First-principles data

- tetragonal KCsHCl (P4mm): LDA mean electronic relative permittivity 2.694, long-wavelength refractive index (mean over directions) 1.641, birefringence (extraordinary less ordinary index) -0.039